Relaxed structures from a DFT study of these cases:
- an S vacancy with added 2 F near the interface of amorphous Al2O3 on monolayer MoS2
- an S vacancy near the interface of amorphous Al2O3 on monolayer MoS2

They can include metastable forms and reference structures, such as a clean host or a free molecule. Learned potentials proposed many of the starting structures, and made any amorphous part.

A periodic cell (Al60F2H8Mo16O94S31, charge -2), relaxed in HSE06+D3(BJ):
211
Lattice="12.6898 0 0 0 10.9897 0 0 0 19.6064" pbc="T T T"
S 2.063 9.992 1.529
S 5.381 10.005 1.506
S 3.714 1.732 1.575
S 6.91 1.742 1.598
S 10.052 1.729 1.628
S 2.102 4.484 1.633
S 5.312 4.485 1.629
S 8.47 4.474 1.648
S 11.634 4.476 1.639
S 0.564 7.171 1.638
S 3.72 7.192 1.615
S 11.603 9.941 1.635
S 8.482 9.95 1.617
S 0.493 1.743 1.655
S 6.851 7.165 1.66
S 10.037 7.2 1.657
Mo 3.735 9.123 2.919
Mo 2.118 0.807 3.104
Mo 5.312 0.807 3.097
Mo 3.71 3.539 3.137
Mo 0.536 9.034 3.131
Mo 6.876 9.051 3.132
Mo 8.466 0.798 3.151
Mo 11.627 0.79 3.162
Mo 6.889 3.537 3.172
Mo 0.526 3.554 3.184
Mo 10.055 3.556 3.182
Mo 2.167 6.271 3.185
Mo 5.245 6.264 3.199
Mo 8.451 6.284 3.199
Mo 11.652 6.295 3.178
Mo 10.044 9.041 3.18
S 3.716 1.686 4.639
F 3.698 6.731 4.585
S 2.207 9.891 4.575
S 5.23 9.918 4.605
S 0.545 1.69 4.689
S 6.867 1.687 4.687
S 10.051 1.708 4.692
S 2.131 4.438 4.7
S 5.287 4.422 4.702
S 8.462 4.449 4.732
S 11.642 4.484 4.707
S 0.584 7.223 4.695
S 6.826 7.24 4.708
S 10.055 7.211 4.715
S 11.656 9.946 4.694
S 8.444 9.958 4.697
H 2.032 10.731 6.574
H 8.114 7.316 6.863
H 8.988 0.546 7.343
O 11.312 3.311 7.295
H 3.268 2.163 7.425
O 2.302 2.428 7.506
O 2.072 10.735 7.538
O 11.498 6.349 7.698
O 8.403 6.963 7.713
O 0.475 8.652 7.748
O 10.417 9.054 7.726
O 9.344 1.315 7.794
O 4.905 2.07 7.752
O 6.207 10.138 7.814
O 12.273 0.517 7.875
O 6.615 4.661 7.923
Al 11.071 1.806 8.011
O 3.801 4.766 8.064
O 0.927 5.085 8.053
O 2.417 7.241 8.141
F 3.922 9.199 8.138
Al 11.884 4.654 8.156
Al 0.58 6.883 8.235
Al 10.136 7.426 8.172
Al 2.168 9.027 8.227
Al 11.88 9.764 8.24
Al 5.263 3.682 8.327
Al 1.288 1.168 8.394
Al 5.696 0.659 8.455
Al 2.194 3.945 8.479
O 5.533 7.199 8.524
Al 7.012 6.163 8.603
Al 3.893 6.438 8.666
Al 5.606 9 9.017
O 7.004 1.445 9.329
O 0.581 2.624 9.33
Al 8.786 1.556 9.544
O 10.691 1.92 9.771
O 2.255 0.852 9.886
O 11.526 4.596 9.894
O 10.039 7.07 9.871
O 4.904 0.041 9.967
O 0.083 7.151 9.957
O 1.976 9.323 9.99
O 11.978 9.877 10.039
O 2.767 3.657 10.137
O 5.365 3.631 10.157
O 9.327 0.022 10.25
O 7.511 6.206 10.312
O 6.875 9.183 10.327
O 3.658 6.186 10.444
Al 3.284 10.505 10.468
O 4.448 8.711 10.626
Al 1.805 2.336 10.746
O 8.265 2.845 10.695
Al 11.872 2.982 10.709
Al 11.43 6.19 10.706
Al 11.073 0.211 10.835
Al 6.49 2.383 10.785
Al 0.452 8.675 10.841
Al 4 4.528 11.089
Al 8.18 10.042 11.099
Al 8.89 7.113 11.285
O 12.435 1.206 11.437
Al 3.352 7.615 11.477
Al 5.638 9.96 11.538
O 0.608 3.3 11.849
Al 6.769 5.692 11.799
O 9.196 8.79 11.805
O 7.054 0.178 11.959
O 1.683 7.897 12.043
O 10.673 3.421 12.135
O 10.142 6.085 12.055
Al 8.928 3.275 12.226
O 3.877 10.44 12.187
O 2.544 1.764 12.343
O 5.249 5.059 12.333
O 12.503 5.7 12.267
O 12.007 8.405 12.327
O 5.94 2.384 12.493
O 2.848 4.467 12.61
O 10.566 10.806 12.55
O 7.648 4.393 12.685
O 7.712 6.852 12.738
Al 0.654 1.681 12.923
Al 10.517 9.098 13.028
Al 0.998 4.506 13.111
Al 10.963 4.911 13.098
Al 0.426 7.176 13.123
O 6.147 9.084 13.061
O 8.787 1.854 13.215
O 3.965 7.261 13.154
Al 3.049 0.106 13.54
Al 7.045 1.279 13.514
O 1.284 0.115 13.692
Al 10.286 1.092 13.694
Al 3.11 2.847 13.699
Al 6.02 3.871 13.701
Al 3.437 5.701 13.891
Al 4.8 8.563 14.013
O 11.939 1.625 14.126
Al 8.086 5.74 14.064
O 1.558 5.968 14.099
O 1.401 2.987 14.233
O 9.585 4.732 14.261
O 12.152 4.427 14.366
O 9.44 8.636 14.446
O 4.277 3.984 14.503
O 3.722 1.38 14.576
Al 7.386 9.204 14.646
O 12.057 7.192 14.666
O 3.565 9.693 14.691
O 6.891 10.958 14.723
O 6.786 2.631 14.764
O 6.532 5.295 14.765
O 11.644 9.81 14.914
Al 0.209 0.016 15.057
O 9.73 0.485 15.201
Al 12.528 2.892 15.423
O 5.916 8.349 15.363
O 3.709 6.079 15.631
Al 12.652 5.694 15.697
O 8.445 6.551 15.676
Al 10.065 7.198 15.731
Al 9.82 4.393 16.018
Al 12.485 8.438 15.964
Al 9.979 9.847 15.982
O 1.115 9.656 16.067
O 0.458 1.334 16.254
Al 4.052 1.48 16.306
O 10.733 2.877 16.256
Al 2.85 9.648 16.289
O 8.181 9.656 16.326
Al 4.242 4.5 16.352
O 10.917 5.726 16.378
Al 6.923 2.791 16.529
Al 7.007 5.534 16.526
Al 7.018 0.066 16.56
O 0.575 4.182 16.561
O 0.916 7.031 16.622
Al 9.787 1.44 16.666
O 3.273 3.005 16.719
O 8.243 4.156 16.747
O 5.686 1.352 16.827
O 10.843 8.398 16.751
Al 2.643 6.729 16.9
O 5.804 4.138 16.985
Al 5.501 8.15 17.048
O 2.975 0.255 17.099
O 8.09 1.482 17.086
O 3.586 8.265 17.14
O 10.489 0.036 17.473
O 6.235 6.721 17.548
Al 1.948 3.82 17.555
O 5.915 9.826 17.606
Al 1.358 0.832 17.652
O 2.897 5.25 17.814
H 11.268 10.883 18.035
H 5.468 10.227 18.355
O 1.548 2.4 18.561
O 0.332 10.819 18.585
H 0.627 10.308 19.337
H 1.054 2.386 19.4

A periodic cell (Al60F2H8Mo16O94S31, charge -3, net moment 1 μB), relaxed in HSE06+D3(BJ):
211
Lattice="12.6898 0 0 0 10.9897 0 0 0 19.6064" pbc="T T T"
S 3.77 7.248 1.524
S 2.062 10.01 1.52
S 5.385 10.041 1.481
S 10.05 1.742 1.619
S 0.489 1.756 1.649
S 3.702 1.763 1.565
S 6.904 1.773 1.585
S 5.295 4.521 1.628
S 8.457 4.503 1.635
S 11.616 4.485 1.628
S 6.845 7.195 1.647
S 10.02 7.226 1.634
S 11.61 9.946 1.63
S 8.485 9.974 1.602
S 2.086 4.54 1.654
S 0.589 7.152 1.66
Mo 3.749 9.133 2.893
Mo 2.117 0.824 3.098
Mo 5.305 0.836 3.079
Mo 8.46 0.819 3.135
Mo 3.701 3.564 3.131
Mo 0.541 9.042 3.125
Mo 6.875 9.083 3.112
Mo 11.629 0.797 3.156
Mo 0.484 3.56 3.174
Mo 6.881 3.569 3.158
Mo 10.036 3.573 3.168
Mo 5.22 6.326 3.189
Mo 8.443 6.316 3.187
Mo 11.598 6.298 3.164
Mo 2.312 6.37 3.176
Mo 10.041 9.057 3.171
S 3.711 1.712 4.629
S 2.212 9.898 4.562
S 5.228 9.944 4.582
S 0.542 1.702 4.686
S 6.86 1.714 4.669
S 10.044 1.72 4.679
S 2.119 4.478 4.684
S 5.276 4.453 4.684
S 8.447 4.477 4.717
S 11.618 4.498 4.692
F 3.769 6.757 4.708
S 0.606 7.206 4.67
S 10.037 7.237 4.718
S 6.822 7.274 4.697
S 8.438 9.983 4.681
S 11.661 9.951 4.686
H 2.04 10.708 6.576
H 8.149 7.195 6.824
H 8.85 0.955 7.123
O 11.36 3.301 7.301
H 3.263 2.145 7.43
O 2.302 2.414 7.527
O 2.076 10.721 7.543
O 11.512 6.335 7.718
O 8.413 6.919 7.712
O 9.345 1.378 7.824
O 4.898 2.05 7.788
O 0.479 8.645 7.777
O 10.42 9.031 7.755
O 12.272 0.504 7.895
O 6.193 10.123 7.858
Al 11.082 1.807 8.013
O 6.629 4.627 7.951
O 3.812 4.752 8.084
O 0.943 5.08 8.089
Al 11.904 4.645 8.165
Al 0.586 6.876 8.244
O 2.424 7.235 8.159
Al 10.139 7.402 8.173
Al 2.171 9.02 8.24
F 3.925 9.195 8.182
Al 5.267 3.662 8.342
Al 11.876 9.752 8.25
Al 1.287 1.152 8.399
Al 5.685 0.641 8.492
Al 2.208 3.934 8.486
O 5.542 7.174 8.54
Al 7.023 6.136 8.607
Al 3.895 6.425 8.673
Al 5.619 8.961 9.036
O 7.005 1.431 9.344
O 0.581 2.602 9.352
Al 8.784 1.544 9.554
O 10.697 1.895 9.78
O 2.253 0.833 9.898
O 11.529 4.578 9.905
O 10.038 7.047 9.877
O 4.908 0.07 10.033
O 0.086 7.137 9.973
O 1.985 9.306 10.013
O 2.769 3.644 10.15
O 11.982 9.865 10.056
O 5.368 3.619 10.178
O 9.327 0.011 10.265
O 7.513 6.192 10.321
O 6.88 9.168 10.35
O 3.663 6.178 10.456
Al 3.287 10.495 10.489
O 4.463 8.703 10.638
O 8.264 2.828 10.712
Al 11.879 2.963 10.714
Al 11.431 6.173 10.71
Al 11.074 0.201 10.842
Al 1.809 2.32 10.755
Al 6.486 2.363 10.8
Al 0.453 8.662 10.852
Al 4.001 4.519 11.1
Al 8.187 10.029 11.114
Al 8.894 7.097 11.292
O 12.435 1.191 11.456
Al 3.353 7.612 11.485
Al 5.642 9.954 11.553
Al 6.771 5.676 11.806
O 9.203 8.774 11.816
O 0.611 3.285 11.863
O 7.065 0.163 11.982
O 10.676 3.405 12.144
O 10.145 6.07 12.065
O 1.684 7.883 12.058
Al 8.93 3.262 12.237
O 3.865 10.402 12.214
O 5.25 5.049 12.348
O 12.505 5.685 12.28
O 12.01 8.394 12.343
O 2.55 1.749 12.355
O 5.94 2.369 12.51
O 2.851 4.454 12.621
O 10.564 10.795 12.562
O 7.649 4.38 12.695
O 7.715 6.837 12.745
Al 0.656 1.67 12.935
Al 10.521 9.087 13.042
Al 1.001 4.492 13.122
Al 10.967 4.895 13.107
Al 0.428 7.162 13.134
O 6.148 9.074 13.081
O 8.79 1.845 13.233
O 3.967 7.254 13.164
Al 7.049 1.269 13.532
Al 3.048 0.092 13.562
O 1.284 0.105 13.706
Al 10.289 1.08 13.707
Al 3.113 2.834 13.712
Al 6.019 3.86 13.716
Al 3.442 5.691 13.901
Al 4.796 8.557 14.029
O 11.94 1.615 14.139
Al 8.088 5.727 14.072
O 1.56 5.954 14.109
O 1.404 2.973 14.244
O 9.588 4.718 14.27
O 12.155 4.412 14.378
O 4.275 3.973 14.518
O 9.443 8.621 14.457
O 3.723 1.369 14.592
O 12.06 7.177 14.679
Al 7.38 9.198 14.663
O 3.565 9.685 14.714
O 6.887 10.95 14.742
O 6.789 2.622 14.777
O 6.534 5.285 14.772
O 11.643 9.797 14.924
Al 0.213 -0.001 15.072
O 9.73 0.473 15.212
Al 12.532 2.877 15.439
O 5.909 8.35 15.384
O 3.712 6.074 15.638
Al 12.654 5.678 15.712
O 8.447 6.537 15.684
Al 10.065 7.185 15.741
Al 9.819 4.379 16.029
Al 12.487 8.422 15.978
Al 9.981 9.835 15.995
O 1.119 9.633 16.064
O 0.46 1.319 16.266
Al 4.047 1.466 16.327
O 10.732 2.863 16.268
Al 2.849 9.638 16.314
O 8.182 9.645 16.335
Al 4.229 4.493 16.377
O 10.916 5.711 16.386
Al 6.918 2.776 16.544
Al 7.003 5.518 16.534
Al 7.013 0.052 16.582
O 0.578 4.167 16.575
O 0.917 7.013 16.633
Al 9.786 1.426 16.681
O 3.267 2.99 16.734
O 5.685 1.341 16.837
O 8.241 4.142 16.753
O 10.843 8.383 16.76
Al 2.645 6.718 16.913
O 5.8 4.125 16.989
O 2.965 0.245 17.112
O 8.089 1.469 17.098
Al 5.498 8.139 17.071
O 3.585 8.252 17.154
O 10.493 0.02 17.477
O 6.232 6.705 17.549
Al 1.946 3.803 17.584
O 5.917 9.809 17.634
Al 1.349 0.822 17.677
O 2.911 5.23 17.807
H 11.27 10.863 18.045
H 5.583 10.15 18.471
O 1.532 2.385 18.575
O 0.32 10.772 18.56
H 1.078 2.366 19.443
H 0.579 10.322 19.365

A periodic cell (Al60F2H8Mo16O94S31, charge -3, net moment 1 μB), relaxed in HSE06+D3(BJ):
211
Lattice="12.6898 0 0 0 10.9897 0 0 0 19.6064" pbc="T T T"
S 3.552 1.819 1.538
S 6.712 1.806 1.537
S 1.925 4.53 1.494
S 5.144 4.526 1.484
S 8.299 4.572 1.539
S 11.461 4.578 1.538
S 0.327 7.35 1.484
S 3.55 7.263 1.483
S 6.748 7.338 1.502
S 9.87 7.341 1.539
S 0.335 1.831 1.598
S 9.878 1.823 1.561
S 2.046 10.032 1.627
S 5.06 10.026 1.595
S 8.283 10.068 1.555
S 11.448 10.072 1.571
Mo 1.915 6.393 2.951
Mo 5.164 6.379 2.96
Mo 5.118 0.935 3.086
Mo 8.286 0.905 3.088
Mo 11.459 0.905 3.107
Mo 1.96 0.962 3.089
Mo 6.714 3.645 3.065
Mo 0.351 3.671 3.089
Mo 3.541 3.663 3.051
Mo 9.881 3.67 3.082
Mo 8.296 6.409 3.068
Mo 11.464 6.421 3.055
Mo 0.357 9.147 3.084
Mo 6.707 9.144 3.093
Mo 9.871 9.159 3.099
Mo 3.561 8.945 3.159
S 0.365 1.845 4.64
S 6.704 1.832 4.628
S 9.871 1.836 4.618
S 3.551 1.854 4.607
S 1.979 4.639 4.574
S 5.105 4.619 4.571
S 8.286 4.578 4.61
S 11.465 4.614 4.601
S 0.409 7.31 4.581
S 6.666 7.308 4.603
S 9.882 7.318 4.614
S 1.972 10.061 4.581
S 5.111 10.057 4.623
S 8.28 10.067 4.637
S 11.472 10.059 4.636
F 3.518 7.719 4.81
H 2.006 10.662 6.598
H 8.212 7.171 6.826
H 8.898 1.198 7.051
O 11.434 3.288 7.287
H 3.306 2.125 7.435
O 2.346 2.394 7.538
O 2.131 10.697 7.56
O 11.566 6.319 7.725
O 8.467 6.89 7.714
O 9.416 1.392 7.83
O 4.942 2.021 7.797
O 0.534 8.624 7.787
O 10.478 9.005 7.762
O 12.329 0.485 7.903
O 6.239 10.095 7.875
Al 11.156 1.805 8.028
O 6.677 4.597 7.96
O 3.862 4.725 8.098
O 0.997 5.062 8.105
Al 11.958 4.629 8.169
O 2.476 7.212 8.186
Al 10.192 7.381 8.185
F 3.978 9.177 8.214
Al 0.64 6.857 8.264
Al 2.227 8.996 8.255
Al 11.929 9.732 8.262
Al 1.345 1.126 8.416
Al 5.316 3.63 8.357
Al 5.734 0.615 8.503
Al 2.256 3.91 8.503
Al 7.076 6.106 8.613
O 5.595 7.144 8.552
Al 3.948 6.398 8.688
Al 5.675 8.929 9.048
O 7.061 1.411 9.34
O 0.634 2.579 9.366
Al 8.838 1.524 9.554
O 10.759 1.872 9.793
O 2.312 0.811 9.912
O 11.581 4.556 9.91
O 10.087 7.022 9.887
O 0.134 7.118 9.989
O 2.038 9.284 10.03
O 4.967 0.065 10.061
O 12.036 9.845 10.067
O 2.82 3.622 10.167
O 5.419 3.585 10.192
O 7.567 6.165 10.328
O 9.383 10.981 10.265
O 6.935 9.146 10.362
O 3.722 6.155 10.473
Al 3.345 10.471 10.502
O 8.315 2.795 10.724
Al 11.934 2.944 10.728
Al 11.481 6.149 10.721
O 4.518 8.685 10.651
Al 1.862 2.295 10.771
Al 6.535 2.319 10.812
Al 11.129 0.183 10.852
Al 0.507 8.643 10.867
Al 4.056 4.493 11.114
Al 8.244 10.01 11.119
Al 8.944 7.076 11.302
O 12.493 1.168 11.47
Al 3.407 7.591 11.497
Al 5.698 9.937 11.565
Al 6.826 5.647 11.814
O 9.257 8.753 11.823
O 0.665 3.264 11.878
O 7.122 0.149 11.987
O 10.198 6.05 12.077
O 1.737 7.857 12.072
Al 8.983 3.235 12.246
O 10.728 3.386 12.154
O 3.918 10.377 12.229
O 12.556 5.662 12.293
O 2.604 1.727 12.371
O 5.306 5.022 12.36
O 12.064 8.375 12.359
O 5.994 2.344 12.526
O 2.904 4.433 12.638
O 10.614 10.776 12.571
O 7.706 4.356 12.708
O 7.766 6.813 12.752
Al 0.71 1.647 12.951
Al 1.054 4.47 13.137
Al 11.019 4.874 13.12
Al 0.479 7.139 13.147
O 6.205 9.059 13.092
Al 10.571 9.068 13.052
O 4.023 7.232 13.176
O 8.846 1.825 13.25
Al 7.105 1.249 13.547
Al 3.102 0.071 13.575
O 1.338 0.083 13.72
Al 10.342 1.057 13.723
Al 3.167 2.813 13.728
Al 6.072 3.837 13.729
Al 3.494 5.671 13.915
Al 4.853 8.538 14.038
Al 8.142 5.705 14.081
O 1.611 5.933 14.124
O 11.993 1.592 14.152
O 1.457 2.95 14.26
O 9.643 4.699 14.285
O 12.208 4.389 14.392
O 4.329 3.952 14.534
O 9.49 8.607 14.468
O 3.777 1.348 14.607
O 12.106 7.152 14.693
Al 7.438 9.177 14.676
O 3.62 9.664 14.725
O 6.842 2.601 14.793
O 6.589 5.263 14.783
O 6.946 10.93 14.756
O 11.695 9.773 14.936
Al 0.264 10.964 15.084
O 9.785 0.45 15.23
O 5.965 8.328 15.393
Al 12.586 2.853 15.455
Al 0.018 5.654 15.726
O 3.765 6.053 15.651
O 8.502 6.518 15.693
Al 10.123 7.159 15.752
Al 9.874 4.356 16.044
Al 12.539 8.399 15.991
Al 10.032 9.81 16.008
O 1.171 9.61 16.075
O 0.508 1.289 16.281
Al 4.101 1.447 16.34
O 10.787 2.841 16.284
Al 2.902 9.615 16.322
Al 4.281 4.472 16.394
O 10.971 5.687 16.404
O 8.234 9.623 16.354
Al 7.057 5.497 16.545
Al 7.068 0.032 16.598
Al 6.973 2.756 16.559
O 0.633 4.145 16.589
O 0.97 6.991 16.645
Al 9.842 1.403 16.699
O 3.321 2.968 16.754
O 8.295 4.122 16.766
O 10.895 8.36 16.772
O 5.739 1.319 16.852
Al 2.699 6.698 16.926
O 5.854 4.105 17.001
O 3.023 0.221 17.122
O 8.144 1.448 17.113
Al 5.553 8.119 17.081
O 3.64 8.231 17.164
O 10.55 10.985 17.492
Al 1.998 3.782 17.604
O 6.285 6.684 17.558
O 5.968 9.791 17.648
Al 1.405 0.79 17.688
O 2.966 5.21 17.82
H 11.308 10.827 18.079
H 5.548 10.165 18.428
O 1.572 2.356 18.579
O 0.407 10.728 18.593
H 1.058 2.355 19.414
H 0.702 10.273 19.383

A periodic cell (Al60H8Mo16O94S32), relaxed in r2SCAN+rVV10:
210
Lattice="12.6898 0 0 0 10.9897 0 0 0 19.6064" pbc="T T T"
S 3.643 1.556 1.533
S 6.81 1.553 1.538
S 9.975 1.555 1.54
S 5.224 4.295 1.534
S 8.391 4.299 1.535
S 11.57 4.301 1.527
S 0.468 7.05 1.512
S 3.647 7.038 1.52
S 6.809 7.046 1.535
S 9.966 7.054 1.525
S 2.06 9.792 1.537
S 5.231 9.793 1.53
S 8.388 9.797 1.534
S 11.54 9.796 1.539
S 0.442 1.568 1.593
S 2.048 4.301 1.554
Mo 2.056 0.644 3.089
Mo 5.225 0.632 3.093
Mo 8.391 0.634 3.097
Mo 11.555 0.632 3.103
Mo 0.46 3.405 3.119
Mo 3.64 3.385 3.1
Mo 6.81 3.383 3.099
Mo 9.982 3.394 3.094
Mo 2.055 6.14 3.083
Mo 5.224 6.126 3.091
Mo 8.393 6.129 3.092
Mo 11.566 6.143 3.068
Mo 0.449 8.876 3.076
Mo 3.652 8.866 3.078
Mo 6.809 8.879 3.095
Mo 9.971 8.88 3.094
S 3.641 1.546 4.645
S 9.981 1.56 4.649
S 11.559 4.341 4.633
S 0.461 7.049 4.635
S 3.642 7.044 4.646
S 9.982 7.047 4.642
S 2.048 9.774 4.606
S 5.218 9.788 4.649
S 6.807 1.549 4.658
S 0.462 1.556 4.661
S 2.057 4.32 4.66
S 5.224 4.298 4.657
S 8.397 4.301 4.659
S 6.806 7.045 4.651
S 8.392 9.791 4.661
S 11.564 9.787 4.651
H 2.058 10.745 6.563
H 8.072 7.825 7.043
H 8.928 0.628 7.3
H 3.28 2.275 7.33
O 11.335 3.355 7.289
O 2.324 2.523 7.484
O 2.217 10.78 7.521
O 4.989 2.203 7.629
O 6.507 10.257 7.597
O 11.485 6.425 7.681
O 8.356 7.207 7.733
O 0.424 8.734 7.726
O 10.379 9.145 7.701
O 9.297 1.371 7.798
O 12.32 0.576 7.871
O 6.571 4.863 7.906
Al 11.063 1.851 8.013
O 0.953 5.215 8.028
Al 11.893 4.722 8.134
O 3.792 4.912 8.062
O 2.561 7.508 8.097
Al 5.691 0.706 8.221
Al 0.545 6.976 8.217
Al 10.129 7.514 8.179
Al 5.256 3.818 8.28
Al 2.037 9.167 8.275
Al 11.83 9.85 8.251
Al 1.353 1.244 8.404
Al 2.196 4.043 8.485
O 5.525 7.463 8.518
Al 7.001 6.346 8.601
Al 3.929 6.583 8.701
Al 5.877 9.233 8.883
O 4.586 10.523 9.136
O 0.632 2.694 9.313
O 6.836 1.33 9.45
Al 8.698 1.536 9.529
O 10.698 1.942 9.771
O 2.375 0.937 9.878
O 11.559 4.646 9.875
O 10.073 7.133 9.871
O 0.122 7.216 9.952
O 1.947 9.427 10.009
O 11.951 9.914 10.039
O 5.339 3.692 10.102
O 2.766 3.773 10.146
O 9.306 0.049 10.244
O 7.511 6.326 10.303
O 6.842 9.308 10.372
Al 3.371 10.494 10.448
O 3.69 6.284 10.464
O 8.226 2.878 10.625
Al 1.85 2.406 10.746
Al 11.888 3.023 10.7
Al 11.46 6.23 10.711
Al 11.072 0.273 10.838
Al 6.445 2.485 10.781
Al 0.44 8.737 10.883
O 4.346 8.827 10.997
Al 4.009 4.614 11.11
Al 8.219 10.092 11.185
Al 8.94 7.167 11.308
O 12.483 1.233 11.404
Al 3.344 7.585 11.652
O 0.614 3.348 11.845
Al 6.819 5.746 11.799
O 9.235 8.831 11.842
Al 5.706 9.854 11.777
O 10.158 6.094 12.034
O 4.184 10.919 12.05
O 7.084 0.109 12.114
O 10.668 3.448 12.121
O 1.672 7.939 12.106
Al 8.921 3.281 12.171
O 2.573 1.866 12.343
O 5.308 5.079 12.292
O 12.513 5.75 12.275
O 11.995 8.457 12.342
O 5.984 2.418 12.497
O 10.556 10.883 12.546
O 7.69 4.43 12.686
O 2.84 4.575 12.651
O 7.762 6.887 12.752
Al 0.685 1.717 12.904
Al 0.976 4.544 13.126
Al 10.95 4.936 13.114
Al 10.546 9.192 13.116
O 8.786 1.896 13.215
Al 0.382 7.225 13.166
O 6.198 8.975 13.213
O 3.952 7.211 13.33
Al 3.173 0.214 13.47
O 1.376 0.152 13.642
Al 7.058 1.292 13.58
Al 10.294 1.154 13.721
Al 3.124 2.911 13.711
Al 6.074 3.919 13.69
O 11.977 1.645 14.108
Al 3.32 5.721 14.054
Al 8.106 5.808 14.112
O 1.423 3.038 14.244
O 1.488 6.007 14.184
Al 4.85 8.483 14.172
O 9.607 4.821 14.314
O 12.145 4.444 14.372
O 4.319 4.041 14.491
O 9.4 8.742 14.501
O 3.75 1.462 14.608
O 3.629 9.741 14.613
O 11.986 7.218 14.69
O 6.798 2.677 14.798
O 6.546 5.346 14.806
Al 7.443 9.216 14.786
O 11.665 9.831 14.844
O 6.895 10.975 14.814
Al 0.257 0.034 14.995
O 9.748 0.528 15.232
Al 12.569 2.915 15.438
O 5.948 8.361 15.521
Al 12.678 5.723 15.726
O 8.45 6.65 15.722
O 3.591 5.984 15.829
Al 10.112 7.22 15.783
Al 12.502 8.48 15.97
O 1.149 9.688 16.011
Al 9.974 9.894 16.041
Al 9.878 4.418 16.058
O 0.486 1.336 16.23
Al 2.887 9.683 16.231
O 10.78 2.899 16.272
Al 4.385 4.461 16.276
Al 4.067 1.55 16.352
O 10.949 5.754 16.45
O 8.197 9.709 16.46
Al 6.982 2.839 16.572
O 0.616 4.208 16.561
Al 7.063 5.607 16.596
O 0.892 7.103 16.64
Al 7.024 0.113 16.655
Al 9.824 1.478 16.708
O 3.325 3.122 16.802
O 8.295 4.213 16.777
O 10.873 8.465 16.772
O 5.703 1.418 16.888
O 5.879 4.188 17.049
O 3.007 0.283 17.084
O 8.126 1.531 17.141
Al 2.579 6.757 17.103
Al 5.511 8.194 17.2
O 3.585 8.306 17.155
O 10.531 0.072 17.507
Al 1.377 0.842 17.634
Al 1.954 3.921 17.648
O 6.265 6.754 17.664
O 5.906 9.897 17.718
H 11.318 10.895 18.057
O 2.608 5.413 18.197
H 5.317 10.371 18.316
O 1.546 2.407 18.547
O 0.385 10.801 18.589
H 0.694 10.093 19.157
H 1.031 2.383 19.374
